We ran HSE06 hybrid DFT on the complex formed by substitutional F on the O site and substitutional La on the Al site in sapphire (Al2O3) (most stable geometry for each charge state) (remark: its two charges lie on unlike sites or axes; it may have changed its form; not checked against measurements) and found that its (+1/-1) charge transition level above the VBM at -2% biaxial strain in the (001) plane is 6.960 eV.